First-principles data

amorphous ternary oxide containing indium and gallium in a mole ratio of 2 to 1, O atom (bonded to 3 In; 2.78 Å from the defect) at an O vacancy holding two H (charge +2; as one H on metal and a hydroxyl; the missing O was bonded to 2 In and 1 Ga; nearest metals Ga at 1.9 Å, In at 2.2 Å, In at 2.2 Å, In at 3.4 Å and In at 3.7 Å) / LAK on r²SCAN geometries (remark: such values missed their lab check; a learned potential made the glass) / quadrupole coupling C_Q of ¹⁷O: 3.19 MHz
a-In–Ga–Zn–O with cation ratio In:Ga:Zn = 2:1:1, O atom (bonded to 3 In and 1 Zn; 3.36 Å from the defect) at interstitial H (charge -1; as H on metal; nearest metals In at 1.8 Å, In at 1.9 Å, Zn at 2.7 Å, Zn at 3.0 Å and In at 3.2 Å) / HSE06 on r²SCAN geometries (remark: such values missed their lab check; a learned potential made the glass; usually not the lowest form at this charge) / quadrupole coupling C_Q of ¹⁷O: -3.77 MHz
a-In–Ga–Zn–O with cation ratio In:Ga:Zn = 2:3:1, O atom (bonded to 2 Ga and 1 Zn; 2.81 Å from the defect) at an O vacancy holding two H (charge 0; as two H on metals; the missing O was bonded to 1 In and 2 Ga; nearest metals Ga at 2.0 Å, In at 2.1 Å, Ga at 2.5 Å, In at 3.0 Å and Ga at 3.4 Å) / r2SCAN (remark: such values missed their lab check; a learned potential made the glass) / quadrupole coupling C_Q of ¹⁷O: 5.82 MHz / field-gradient asymmetry η: 0.31
a-In–Ga–Zn–O with cation ratio In:Ga:Zn = 1:1:2, O atom (bonded to 2 Ga and 1 Zn at 1.85 to 1.90 Å), defect-free, melt-quenched sample 7 / HSE06 on r²SCAN geometries (remark: such values missed their lab check; a learned potential made the glass) / quadrupole coupling C_Q of ¹⁷O: 5.55 MHz
InGaZnO4 (amorphous, low density, 5.24 g/cm³), O atom (bonded to 1 Ga and 2 Zn; 3.42 Å from the defect) at interstitial H (charge -1; as a hydroxyl; nearest metals Zn at 2.6 Å, In at 2.7 Å, Ga at 3.4 Å, Ga at 3.5 Å and Zn at 3.6 Å) / HSE06 on r²SCAN geometries (remark: such values missed their lab check; a learned potential made the glass; metals trap two of the electrons, and in HSE06 such forms are almost never as stable as charge +1; includes a lasting rearrangement of the glass) / quadrupole coupling C_Q of ¹⁷O: 5.29 MHz
amorphous Ga-Zn oxide (Ga:Zn = 1:5), O atom (bonded to 4 Zn; 3.17 Å from the defect) at an O vacancy holding one H (charge +1; as H on metal; the missing O was bonded to 4 Zn; nearest metals Zn at 1.6 Å, Zn at 2.0 Å, Zn at 2.1 Å, Zn at 2.9 Å and Zn at 3.5 Å) / r2SCAN (remark: such values missed their lab check; a learned potential made the glass) / quadrupole coupling C_Q of ¹⁷O: -2.78 MHz / field-gradient asymmetry η: 0.37
amorphous ternary oxide containing indium and gallium in a mole ratio of 3 to 1, O atom (bonded to 3 In and 1 Ga at 1.97 to 2.29 Å), defect-free, melt-quenched sample 7 / r2SCAN (remark: such values missed their lab check; a learned potential made the glass) / quadrupole coupling C_Q of ¹⁷O: 2.74 MHz / field-gradient asymmetry η: 0.55
amorphous In-Ga-Zn oxide (In:Ga:Zn = 1:4:1), O atom (bonded to 2 Ga and 1 Zn; 3.34 Å from the defect) at an O vacancy (charge 0; the missing O was bonded to 1 In, 1 Ga and 2 Zn; nearest metals Zn at 1.7 Å, In at 1.7 Å, Zn at 1.8 Å, Ga at 2.4 Å and Ga at 3.6 Å) / LAK on r²SCAN geometries (remark: such values missed their lab check; a learned potential made the glass; the sign means little, as η is near 1) / quadrupole coupling C_Q of ¹⁷O: -3.46 MHz